{"compound": "β-Si3N4(0001) with 6.0 × 10¹⁴ cm⁻² OH and 6.0 × 10¹⁴ cm⁻² NH", "system": "(1,3-cyclohexadiene)(p-cymene)ruthenium adsorbed, cell footprint 1.50 nm², gas pressure set to 10 Pa", "method": "transition-state theory on rev-vdW-DF2//r²SCAN+rVV10", "remark": "not checked against measurements; the slab has a lower form", "log10(equilibrium coverage) of the molecularly adsorbed species at 250 °C, as a fraction of sites and with reactions neglected": -8.8}
{"compound": "amorphous SiO2 surface with an OH density of 4.1 nm⁻²", "system": "MoF6 adsorbed on a full inhibitor layer of bis(dimethylamino)dimethylsilane (bound by SiMe2(NMe2)2 + H* → SiC4H12N* + C2H7N; 2.1 per nm²), less one molecule per cell,, cell footprint 1.45 nm², gas pressure set to 10 Pa", "method": "transition-state theory on optB88-vdW//r²SCAN+rVV10", "remark": "not checked against measurements; its electronic state is in doubt; one patch of a glass that a learned potential made; the reference layer relaxed to a lower form; the slab has a lower form; with estimated vibrations", "log10(equilibrium coverage) of the molecularly adsorbed species at 400 °C, as a fraction of sites and with reactions neglected": -7.7}
{"compound": "amorphous HfO2 surface with an OH density of 6.7 nm⁻²", "system": "(cyclopentadienyl)tris(dimethylamido)hafnium adsorbed on a full inhibitor layer of iodoethane (bound by EtI → C2H5* + I*; 1.7 per nm²), cell footprint 1.19 nm², gas pressure set to 10 Pa", "method": "transition-state theory on HSE06-D3(BJ)//r²SCAN+rVV10", "remark": "not checked against measurements; one patch of a glass that a learned potential made; with estimated vibrations", "log10(equilibrium coverage) of the molecularly adsorbed species at 250 °C, as a fraction of sites and with reactions neglected": -4.9}
{"compound": "clean (100) surface of TiN", "system": "tetrakis(dimethylamido)zirconium adsorbed on a full inhibitor layer of acetic acid (bound by AcOH → C2H3O2* + ½ H2; 5.6 per nm²), less one molecule per cell,, cell footprint 1.78 nm², gas pressure set to 10 Pa", "method": "transition-state theory on rev-vdW-DF2//r²SCAN+rVV10", "remark": "not checked against measurements; its electronic state is in doubt; with estimated vibrations", "log10(equilibrium coverage) of the molecularly adsorbed species at 250 °C, as a fraction of sites and with reactions neglected": -6.4}